First-principles data

L21 TiRu₂Ge / DFT-r2SCAN / wavenumber of the lowest-lying optical phonon at the Brillouin zone centre (negative if imaginary): 206.6 cm⁻¹
Sc₃PtGa₅ (space group P6̄2m, #189) / PET-OMat-S (machine-learned potential) / wavenumber of the lowest-lying optical phonon at the Brillouin zone centre (negative if imaginary): 90.19 cm⁻¹
Sr₂HfO₄ (space group Pbam, #55), biaxially strained by +3% in the (001) plane, cell otherwise fixed / DFT-HSE06 / wavenumber of the lowest-lying optical phonon at the Brillouin zone centre (negative if imaginary): 51.44 cm⁻¹
HfScAu₈Zn₂ (space group P1̄, #2) / MACE-MPA-0 (machine-learned potential) / wavenumber of the lowest-lying optical phonon at the Brillouin zone centre (negative if imaginary): 40.73 cm⁻¹
HfO2 (space group Pmn21) / r2SCAN+D3(BJ)-ATM / wavenumber of the lowest-lying optical phonon at the Brillouin zone centre (negative if imaginary): 118.4 cm⁻¹ / mean clamped-ion dielectric constant: 4.690 / directionally averaged long-wavelength refractive index: 2.166 [lab value: HfO2 (phase not stated): electronic permittivity 4 (from refractive index squared), refractive index 1.95 (infrared)]
VFePt₂ (space group P4/mmm, #123) / DFT-PBEsol (remark: doubtful) / wavenumber of the lowest-lying optical phonon at the Brillouin zone centre (negative if imaginary): 92.20 cm⁻¹
Sn₂Sb₂Te₅ (space group P3̄m1, #164) / r2SCAN+rVV10 / wavenumber of the lowest-lying optical phonon at the Brillouin zone centre (negative if imaginary): 26.37 cm⁻¹
InAl4P4Sb (space group R3m) / PET-OMat-S (machine-learned potential) / wavenumber of the lowest-lying optical phonon at the Brillouin zone centre (negative if imaginary): 39.08 cm⁻¹
YScIn₂N₄ (space group I4̄m2, #119) / SevenNet-l3i5 (machine-learned potential) / wavenumber of the lowest-lying optical phonon at the Brillouin zone centre (negative if imaginary): 130.6 cm⁻¹
Au₂SiS₃ (space group Cmc2₁, #36) / MACE-MPA-0+D3(BJ) (machine-learned potential) (remark: doubtful: it relaxed to a cell whose proportions differ from the given one's by over 8%) / wavenumber of the lowest-lying optical phonon at the Brillouin zone centre (negative if imaginary): 32.30 cm⁻¹
ErWO4 (space group Cmmm) / MACE-MPA-0 (machine-learned potential) / wavenumber of the lowest-lying optical phonon at the Brillouin zone centre (negative if imaginary): 81.08 cm⁻¹
SrRuO3 (space group I4/mcm), +1% uniaxial strain along [001] / MACE-MPA-0 (machine-learned potential) / wavenumber of the lowest-lying optical phonon at the Brillouin zone centre (negative if imaginary): -60.71 cm⁻¹
La2NiSb (space group Amm2), on the lattice of Sc2NiSb / DFT-HSE06 / wavenumber of the lowest-lying optical phonon at the Brillouin zone centre (negative if imaginary): 28.88 cm⁻¹
Hf₂CrN (space group Immm, #71), at the lattice parameters of Hf₂TiN / DFT-r2SCAN / wavenumber of the lowest-lying optical phonon at the Brillouin zone centre (negative if imaginary): 121.7 cm⁻¹
BaPtAu₄ (space group Cmmm, #65), at a pressure of 4 GPa / DFT-HSE06 / wavenumber of the lowest-lying optical phonon at the Brillouin zone centre (negative if imaginary): 48.21 cm⁻¹
TiTaC (space group I41md) / SevenNet-l3i5 (machine-learned potential) / wavenumber of the lowest-lying optical phonon at the Brillouin zone centre (negative if imaginary): 118.0 cm⁻¹
ordered Ga₀.₅Al₀.₅As₀.₂₅Sb₀.₇₅ (space group P3m1, #156), -1% isotropic strain within the (112̄0) plane / DFT-PBEsol / wavenumber of the lowest-lying optical phonon at the Brillouin zone centre (negative if imaginary): 36.76 cm⁻¹
D022 VAl₃, biaxially strained by +1% in the (110) plane, cell otherwise fixed / DFT-r2SCAN / wavenumber of the lowest-lying optical phonon at the Brillouin zone centre (negative if imaginary): 221.1 cm⁻¹
ordered Sc₀.₅Al₀.₅N (space group R3m, #160), biaxially strained by +3% in the (0001) plane, cell otherwise fixed / DFT-r2SCAN / wavenumber of the lowest-lying optical phonon at the Brillouin zone centre (negative if imaginary): 186.1 cm⁻¹
V2Ru (space group P-3m1) / DFT-PBEsol / wavenumber of the lowest-lying optical phonon at the Brillouin zone centre (negative if imaginary): 204.9 cm⁻¹ / phonon-limited basal-plane resistivity at 300 K: 13.33 micro-ohm cm / phonon contribution to the c-axis resistivity at 300 K: 11.22 micro-ohm cm / electron-phonon mass enhancement parameter λ: 0.304 / electron MFP at 300 K: 10.38 nm
NbV2C2 (space group R-3m) / DFT-HSE06 / wavenumber of the lowest-lying optical phonon at the Brillouin zone centre (negative if imaginary): 162.6 cm⁻¹
Ta₃Ru₄Cu (space group Pmmm, #47), uniaxial strain ε = +3% along [001] / DFT-r2SCAN / wavenumber of the lowest-lying optical phonon at the Brillouin zone centre (negative if imaginary): 77.03 cm⁻¹
SrAl₄S₇ (space group C2/c, #15), uniaxial strain ε = -1% along [010] / DFT-r2SCAN / wavenumber of the lowest-lying optical phonon at the Brillouin zone centre (negative if imaginary): 40.93 cm⁻¹ / mean clamped-ion dielectric constant: 4.140 / directionally averaged long-wavelength refractive index: 2.035
HfSn₃S₃Se₅ (space group P3m1, #156) / r2SCAN+D3(BJ) / wavenumber of the lowest-lying optical phonon at the Brillouin zone centre (negative if imaginary): 14.47 cm⁻¹